{"compound": "WHfTiO6", "space_group": "P312", "method": "DFT-r2SCAN", "magnetization M [Bohr magnetons per atom]": 0.22}
{"compound": "Heusler Co2MnSb", "space_group": "Fm-3m", "system": "at 6 GPa", "method": "r²SCAN+SOC", "magnetization M [Bohr magnetons per atom]": 1.50}
{"compound": "Ru-Rh-Co compound RuRh₄Co₅", "space_group": "P4/mmm", "method": "LDA (VWN)", "magnetization M [Bohr magnetons per atom]": 1.26}
{"compound": "Mn3Si", "space_group": "P63/mmc", "system": "on the lattice of Mn3Ge", "method": "DFT-r2SCAN", "magnetization M [Bohr magnetons per atom]": 2.59}
{"compound": "Ba-Co-Cu compound BaCo₂Cu", "space_group": "Cm", "method": "DFT-PBEsol", "magnetization M [Bohr magnetons per atom]": 0.50}
{"compound": "zirconium titanium ruthenium nitride (ZrTiRu₂N₄)", "space_group": "Pmmm", "method": "optB88-vdW", "magnetization M [Bohr magnetons per atom]": 0.09}
{"compound": "L12 FePd₃", "method": "DFT-PBEsol", "magnetization M [Bohr magnetons per atom]": 1.08, "lab value": "saturation moment per atom = 1 μB (Cu3Au type, approximate value)"}
{"compound": "manganese hafnium fluoride (MnHfF₆)", "space_group": "R3̄", "method": "HISS", "magnetization M [Bohr magnetons per atom]": 0.62}
{"compound": "Cu-Co compound CuCo₅", "space_group": "P6̄2m", "method": "DFT-HSE06", "magnetization M [Bohr magnetons per atom]": 1.62}
{"compound": "cobalt platinum hydride (CoPtH₆)", "space_group": "R3̄", "method": "rSCAN", "magnetization M [Bohr magnetons per atom]": 0.12}
{"compound": "CoMo", "space_group": "Pm-3m", "method": "DFT (LDA)", "remark": "not the ground state", "magnetization M [Bohr magnetons per atom]": 0.76}
{"compound": "Zr-Cu-Pd-Al compound Zr₄CuPd₃Al₄", "space_group": "P2/m", "method": "DFT-HSE06", "magnetization M [Bohr magnetons per atom]": 0.35}